First-principles data

At the r2SCAN level, neutral antisite sulfur on the selenium sublattice (site 2 of 3) in Zn7SSe6 (space group Imm2, no. 44) (28-site supercell, all Δμ = 0 relative to the elemental phases) shows a formation energy of -0.24 eV. At the HSE06 level, a neutral Bi vacancy in Sr2BiF2 (space group I4/mmm) (25-atom cell, from the pure elements) (remark: doubtful: it includes the strain energy of another functional's geometry) shows a formation energy of 1.18 eV. According to HSE06, neutral antisite copper on the aluminum sublattice in AgCuAl6 intermetallic (space group Fm-3m, no. 225) (32-site supercell, all Δμ = 0 relative to the elemental phases) (remark: doubtful: it includes the strain energy of another functional's geometry) has a formation energy of -0.43 eV. According to PET-MAD-S 1.6 (machine-learned potential), a neutral copper interstitial in cadmium mercury zinc telluride (CdHgZn2Te4) (space group Amm2, no. 38) (32-site supercell, all Δμ = 0 relative to the elemental phases) has a formation energy of 1.17 eV. At the r²SCAN+rVV10 level, a neutral vacancy on the scandium sublattice in scandium chromium sulfide (ScCrS3) (space group R-3, no. 148) (30-site supercell, all Δμ = 0 relative to the elemental phases) shows a formation energy of 7.54 eV. At the SevenNet-l3i5 (machine-learned potential) level, a neutral vacancy on the bromine sublattice (site 2 of 2) in Tl2PdClBr3 (space group Amm2, no. 38) (28-site supercell, all Δμ = 0 relative to the elemental phases) shows a formation energy of 1.36 eV. At the r²SCAN+rVV10 level, a neutral vacancy on the nickel sublattice in TaNi2Al3 intermetallic (space group P4/mmm, no. 123) (24-site supercell, all Δμ = 0 relative to the elemental phases) shows a formation energy of 1.19 eV. According to HSE06, a neutral vacancy on the phosphorus sublattice in InGa2PAs2 (space group Cm, no. 8) (36-site supercell, all Δμ = 0 relative to the elemental phases) (remark: doubtful: it includes the strain energy of another functional's geometry) has a formation energy of 3.34 eV. According to LDA, neutral antisite gallium on the tellurium sublattice (site 1 of 4) in InGa3Te2Se2 (space group P3m1, no. 156) (48-site supercell, all Δμ = 0 relative to the elemental phases) (remark: doubtful: it includes the strain energy of another functional's geometry) has a formation energy of 2.18 eV. According to HSE06, a neutral vacancy on the zirconium sublattice in ZrRh2Cu intermetallic (space group Fm-3m, no. 225) (32-site supercell, all Δμ = 0 relative to the elemental phases) (remark: doubtful: it includes the strain energy of another functional's geometry) has a formation energy of 5.44 eV. According to r2SCAN, a neutral vacancy on the aluminum sublattice in In3AlP2As2 (space group C2, no. 5) (32-site supercell, all Δμ = 0 relative to the elemental phases) has a formation energy of 4.77 eV. According to r2SCAN, a neutral vacancy on the oxygen sublattice (next to 1 Co) in strontium hafnium cobalt oxide (Sr4HfCoO8) (space group Cmmm, no. 65) (28-site supercell, all Δμ = 0 relative to the elemental phases) has a formation energy of 3.20 eV. At the PET-MAD-S 1.6 (machine-learned potential) level, a neutral Rh vacancy in ScRh2NiB (space group P4/mmm) (30-atom cell, from the pure elements) shows a formation energy of 1.51 eV. At the MACE-MPA-0 (machine-learned potential) level, a neutral Cu vacancy (site 5 of 7) in Cu14ZnSn (space group Amm2) (48-atom cell, from the pure elements) shows a formation energy of 1.16 eV. According to r2SCAN, a neutral vacancy on the strontium sublattice (9-fold site) in strontium indium oxide (Sr3InO) (space group Pmma, no. 51) (30-site supercell, all Δμ = 0 relative to the elemental phases) has a formation energy of 2.33 eV. At the SCAN level, neutral antisite aluminum on the gallium sublattice (site 2 of 2) in indium gallium aluminum nitride (InGa4AlN6) (space group R3, no. 146) (24-site supercell, all Δμ = 0 relative to the elemental phases) (remark: doubtful: it includes the strain energy of another functional's geometry) shows a formation energy of -2.15 eV. According to vdW-DF3-opt1, a neutral vacancy on the zirconium sublattice (3-fold site) in Zr4C3P (space group R-3m, no. 166) (32-site supercell, all Δμ = 0 relative to the elemental phases) (remark: doubtful: it includes the strain energy of another functional's geometry) has a formation energy of 6.77 eV. According to r²SCAN+SOC, a neutral vacancy on the niobium sublattice (site 1 of 5) in Nb12Pd3In intermetallic (space group Pmmm, no. 47) (32-site supercell, all Δμ = 0 relative to the elemental phases) (remark: doubtful: it includes the strain energy of another functional's geometry) has a formation energy of 2.59 eV. According to HSE06, a neutral vacancy on the selenium sublattice in SrScAgSSe2 (space group Cmcm, no. 63) (36-site supercell, all Δμ = 0 relative to the elemental phases) (remark: doubtful: it includes the strain energy of another functional's geometry) has a formation energy of 2.80 eV. At the r2SCAN level, a neutral vacancy on the magnesium sublattice (site 3 of 3) in magnesium vanadium zinc oxide (Mg6VZnO8) (space group P4/mmm, no. 123) (32-site supercell, all Δμ = 0 relative to the elemental phases) shows a formation energy of 2.90 eV. At the HSE06 level, a neutral vacancy on the indium sublattice (6-fold site) in manganese tin indium sulfide (MnSnIn4S8) (space group R3m, no. 160) (28-site supercell, all Δμ = 0 relative to the elemental phases) (remark: not the ground state; doubtful: it includes the strain energy of another functional's geometry) shows a formation energy of 0.35 eV. According to MACE-MPA-0 (machine-learned potential), a neutral hydrogen interstitial in NiAs-type aluminium phosphide (P-rich case, periodic cell with 48 atoms) has a formation energy of 0.91 eV. At the r2SCAN level, neutral antisite niobium on the hafnium sublattice (site 1 of 2) in hafnium niobium titanium carbide (Hf3NbTi2C6) (space group C2/m, no. 12) (24-site supercell, all Δμ = 0 relative to the elemental phases) shows a formation energy of 0.73 eV. At the LDA level, a neutral As vacancy (site 5 of 5) in Ga3Al3As5Sb (space group Pm) (24-atom cell, from the pure elements) (remark: doubtful: it includes the strain energy of another functional's geometry) shows a formation energy of 3.79 eV.